{"formula": "LuHfN2", "sg": "R-3m", "case": "in the unit cell of YHfN2", "xc": "r²SCAN", "density of states N(E) averaged over approximately E_F ± 0.2 eV [states/eV per atom]": 0.218, "average Fermi velocity [10⁵ m/s]": 8.995}
{"formula": "CrNbO3", "sg": "R-3c", "xc": "v2-sregTM", "density of states N(E) averaged over approximately E_F ± 0.2 eV [states/eV per atom]": 0.569, "spin polarisation near the Fermi level [%]": 69.64, "highest spin magnetic moment among all atomic sites [μB]": 3.869}
{"formula": "CrCo4Ga3", "sg": "P4/mmm", "case": "8 GPa", "xc": "GGA-PBEsol", "density of states N(E) averaged over approximately E_F ± 0.2 eV [states/eV per atom]": 0.653, "spin polarisation near the Fermi level [%]": 62.62, "highest spin magnetic moment among all atomic sites [μB]": 1.465, "magneto-crystalline anisotropy energy per atom (positive values indicate an easy axis) [meV/atom]": 0.035, "magnetocrystalline anisotropy energy density (positive for an easy axis) [MJ/m³]": 0.506, "atomic orbital magnetic moment (most magnetic element) [μB]": 0.003}
{"formula": "TaSn2S2Se4", "sg": "C2/m", "case": "+0.75% shear strain between [010] and [100]", "xc": "HSE06+D3(BJ)", "density of states N(E) averaged over approximately E_F ± 0.2 eV [states/eV per atom]": 0.106}
{"formula": "TaMoNiGa5", "sg": "Pmm2", "xc": "mBEEF", "density of states N(E) averaged over approximately E_F ± 0.2 eV [states/eV per atom]": 0.469}
{"formula": "Sc5Pt4Li", "sg": "P4/mmm", "case": "-2.4% biaxial strain in the (001) plane, other dimensions held", "xc": "GGA-PBEsol", "density of states N(E) averaged over approximately E_F ± 0.2 eV [states/eV per atom]": 0.771, "⟨σ_∥⟩ (tension positive) [GPa]": -6.973}
{"formula": "Pb2FeNbO6", "sg": "Fm-3m", "xc": "GGA-PBEsol", "remark": "not the ground state", "density of states N(E) averaged over approximately E_F ± 0.2 eV [states/eV per atom]": 0.201, "spin polarisation near the Fermi level [%]": 12.44, "highest spin magnetic moment among all atomic sites [μB]": 3.893, "observed": "PbFe0.5Nb0.5O3 (alloy, rhombohedral perovskite, R3): ordered moment 0.8 μB (polycrystal, for Fe, 77 K, neutron diffraction)"}
{"formula": "Fe2Co3Ni2", "sg": "R3m", "xc": "r²SCAN", "density of states N(E) averaged over approximately E_F ± 0.2 eV [states/eV per atom]": 0.975, "spin polarisation near the Fermi level [%]": -73.13, "highest spin magnetic moment among all atomic sites [μB]": 2.885}
{"formula": "MgZr4Co5", "sg": "P4/mmm", "xc": "GGA-PBEsol", "remark": "doubtful", "density of states N(E) averaged over approximately E_F ± 0.2 eV [states/eV per atom]": 0.831, "highest spin magnetic moment among all atomic sites [μB]": 0.884}
{"formula": "Ba3BiO", "sg": "Pm-3m", "case": "(111) in-plane biaxial strain of +2%", "xc": "MN12-SX", "density of states N(E) averaged over approximately E_F ± 0.2 eV [states/eV per atom]": 0.542}
{"formula": "Ru3Ge", "sg": "P6_3/mmc", "xc": "GGA-PBEsol", "density of states N(E) averaged over approximately E_F ± 0.2 eV [states/eV per atom]": 1.488}
{"formula": "La2PtAs2", "sg": "P6_3/mmc", "case": "(0001) in-plane biaxial strain of +1.5%", "xc": "GGA-PBEsol", "density of states N(E) averaged over approximately E_F ± 0.2 eV [states/eV per atom]": 0.142, "energy relative to the unstrained structure [meV/atom]": 6.205, "⟨σ_∥⟩ (tension positive) [GPa]": 2.770}
{"formula": "NpSb2", "sg": "P4/nmm", "xc": "HSE", "remark": "not the ground state", "density of states N(E) averaged over approximately E_F ± 0.2 eV [states/eV per atom]": 0.339, "spin polarisation near the Fermi level [%]": 21.53, "highest spin magnetic moment among all atomic sites [μB]": 3.201, "observed": "NpSb2 (LaSb2 type, Cmce): ordered moment 1.9 μB (for Np)"}
{"formula": "Cr2AlC MAX phase", "sg": "P63/mmc", "xc": "WC", "density of states N(E) averaged over approximately E_F ± 0.2 eV [states/eV per atom]": 0.814}
{"formula": "Mg2Au2Ga", "sg": "Immm", "case": "(010) in-plane biaxial strain of +3%", "xc": "LDA (VWN)", "density of states N(E) averaged over approximately E_F ± 0.2 eV [states/eV per atom]": 0.321}
{"formula": "Zr4TaC5", "sg": "I4/m", "xc": "r²SCAN", "density of states N(E) averaged over approximately E_F ± 0.2 eV [states/eV per atom]": 0.180}